At the rev-vdW-DF2 level, Ru(hfac)(CO) adsorbed on Ru(0001) (hfac: hexafluoroacetylacetonate) shows a net Bader charge on the adsorbate of -1.29 e, a work function change on adsorption (one adsorbate per 1.59 nm²) of 0.33 eV and a highest harmonic wavenumber of the adsorbate of 3055 cm-1.

According to rev-vdW-DF2, BH adsorbed on the Mo(321) surface has a net Bader charge on the adsorbate of -0.75 e, a work function change on adsorption (one adsorbate per 1.11 nm²) of 0.05 eV and a highest harmonic wavenumber of the adsorbate of 2041 cm-1.

At the r2SCAN+rVV10 level, trisilylamine adsorbed on α-quartz SiO2(0001) with 9.7 geminal silanols per nm² (molecular adsorbate, areal density 0.70 nm⁻²) shows a net Bader charge on the adsorbate of 0.02 e and a vacuum level shift on adsorption of -0.03 eV.